Calculated properties

We ran RPBE on a substitutional Co impurity at the Si site in ZrSi2 (zirconium disilicide) [Cmcm] (4c Si position, closest atom Si at 2.39 Å) (remark: not checked against measurements; it's magnetic in only some functionals) and found that its formation energy relative to the most stable Co site in the extreme Zr-rich limit, where a native defect has zero formation energy is 0.00 eV, its formation energy relative to the most stable Co site in the extreme Si-rich limit, where a native defect has zero formation energy is 1.78 eV and its formation energy above that of the most favorable Co site, for chemical potentials at the middle of their allowed range is 0.00 eV.
We ran RPBE on a substitutional Co impurity at the Si site in NiSi (nickel monosilicide) [Pnma] (remark: not checked against measurements) and found that its formation energy relative to the most stable Co site in the extreme Ni-rich limit, where a native defect has zero formation energy is 0.68 eV, its formation energy relative to the most stable Co site in the extreme Si-rich limit, where a native defect has zero formation energy is 4.43 eV and its formation energy above that of the most favorable Co site, for chemical potentials at the middle of their allowed range is 2.56 eV.
When a substitutional Co impurity at the Al site in Al3Nb (niobium trialuminide) [I4/mmm] (Al 4d site, D0_22 structure) is calculated with RPBE (remark: not checked against measurements), the formation energy relative to the most stable Co site in the extreme Al-rich limit, where a native defect has zero formation energy is 2.09 eV, the formation energy relative to the most stable Co site in the extreme Nb-rich limit, where a native defect has zero formation energy is 0.00 eV and the formation energy above that of the most favorable Co site, for chemical potentials at the middle of their allowed range is 0.18 eV.
We ran RPBE on Co on Ti's site in TiSi [Pnma] (remark: not checked against measurements; it's magnetic in only some functionals) and found that its formation energy relative to the most stable Co site in the extreme Ti-rich limit, where a native defect has zero formation energy is 3.82 eV, its formation energy relative to the most stable Co site in the extreme Si-rich limit, where a native defect has zero formation energy is 0.00 eV and its formation energy above that of the most favorable Co site, for chemical potentials at the middle of their allowed range is 0.62 eV.
We ran RPBE on a substitutional Co impurity at the Si site in TiSi2 (titanium disilicide) [Cmcm] (4c Si position, closest atom Si at 2.38 Å) (remark: not checked against measurements) and found that its formation energy relative to the most stable Co site in the extreme Ti-rich limit, where a native defect has zero formation energy is 0.63 eV, its formation energy relative to the most stable Co site in the extreme Si-rich limit, where a native defect has zero formation energy is 1.29 eV and its formation energy above that of the most favorable Co site, for chemical potentials at the middle of their allowed range is 0.63 eV.
We ran DFT (r2SCAN) on a substitutional Co impurity at the Al site in Al3Ti (titanium trialuminide) [I4/mmm] (Al 4d site, D0_22 structure) (remark: not checked against measurements; it's magnetic in only some functionals) and found that its formation energy relative to the most stable Co site in the extreme Al-rich limit, where a native defect has zero formation energy is 1.81 eV, its formation energy relative to the most stable Co site in the extreme Ti-rich limit, where a native defect has zero formation energy is 0.00 eV and its formation energy above that of the most favorable Co site, for chemical potentials at the middle of their allowed range is 0.48 eV.
We ran DFT (r2SCAN) on Co on Si's site in PtSi [Pnma] (remark: not checked against measurements; the crystal distorts easily, so it may depend on the cell) and found that its formation energy relative to the most stable Co site in the extreme Pt-rich limit, where a native defect has zero formation energy is 1.17 eV, its formation energy relative to the most stable Co site in the extreme Si-rich limit, where a native defect has zero formation energy is 2.28 eV and its formation energy above that of the most favorable Co site, for chemical potentials at the middle of their allowed range is 1.72 eV.
We ran RPBE on a substitutional Co impurity at the Mo site in Mo3Si (trimolybdenum silicide) [Pm-3n] (remark: not checked against measurements; it's magnetic in only some functionals) and found that its formation energy relative to the most stable Co site in the extreme Mo-rich limit, where a native defect has zero formation energy is 1.87 eV, its formation energy relative to the most stable Co site in the extreme Si-rich limit, where a native defect has zero formation energy is 0.00 eV and its formation energy above that of the most favorable Co site, for chemical potentials at the middle of their allowed range is 0.14 eV.
We ran DFT (r2SCAN) on a substitutional Co impurity at the Si site in WSi2 (tungsten silicide) [I4/mmm] (remark: not checked against measurements) and found that its formation energy relative to the most stable Co site in the extreme W-rich limit, where a native defect has zero formation energy is 0.00 eV, its formation energy relative to the most stable Co site in the extreme Si-rich limit, where a native defect has zero formation energy is 4.41 eV and its formation energy above that of the most favorable Co site, for chemical potentials at the middle of their allowed range is 0.28 eV.
When interstitial Co in Ni2Al3 [P-3m1] is calculated with DFT (r2SCAN) (remark: not checked against measurements; it's magnetic in only some functionals), the formation energy relative to the most stable Co site in the extreme Ni-rich limit, where a native defect has zero formation energy is 0.00 eV, the formation energy relative to the most stable Co site in the extreme Al-rich limit, where a native defect has zero formation energy is 0.55 eV and the formation energy above that of the most favorable Co site, for chemical potentials at the middle of their allowed range is 0.06 eV.
We ran RPBE on a substitutional Co impurity at the Si site in VSi2 (vanadium disilicide) [P6_222] (remark: not checked against measurements; it's magnetic in only some functionals) and found that its formation energy relative to the most stable Co site in the extreme V-rich limit, where a native defect has zero formation energy is 0.00 eV, its formation energy relative to the most stable Co site in the extreme Si-rich limit, where a native defect has zero formation energy is 3.78 eV and its formation energy above that of the most favorable Co site, for chemical potentials at the middle of their allowed range is 1.35 eV.